## bare Cu(111) versus methylated amorphous SiO2 (a model of SiOCH), with 2.8 Si-CH3 and 1.4 OH per nm², initial uptake of HfCl4 after the inhibitor (dimethylamino)trimethylsilane (100 Pa; a layer with a one-molecule gap in each cell wherever it stays, which leaves SiOCH with none), precursor at 10 Pa
transition-state theory on r2SCAN+rVV10 (no better than guessing on published processes) results
remark: this method missed its lab check on sticking probabilities; first steps on ideal surfaces, not a film's selectivity; one patch of a glass that a learned potential made; the limits are for a further step that takes 1 s or no time; the slab may have a lower form; this approach missed its lab check on selectivity
lower bound on log10 of the ratio of uptake rates, Cu(111) to SiOCH, at 150 °C: -2.3
lower bound on log10 of the ratio of uptake rates, Cu(111) to SiOCH, at 250 °C: -4.2
lower bound on log10 of the ratio of uptake rates, Cu(111) to SiOCH, at 350 °C: -5.4
maximum log10 ratio of uptake rates, Cu(111) over SiOCH, at 150 °C (upper bound): 0.7
maximum log10 ratio of uptake rates, Cu(111) over SiOCH, at 250 °C (upper bound): 1.4
maximum log10 ratio of uptake rates, Cu(111) over SiOCH, at 350 °C (upper bound): 1.8